orthorhombic CaCdZn (Ima2), (010) face, film 12.0 angstroms in thickness by GGA-PBE → vacuum work function 2.90 eV
orthorhombic NiPdSi$_2$ (Pmn2$_1$), (010) face, film 16.0 angstroms in thickness by LDA → vacuum work function 4.97 eV